First-principles data

Be4FeGe (space group F-43m, #216) by MACE-MPA-0 (machine-learned potential) -> mean atomic volume 9 A^3/atom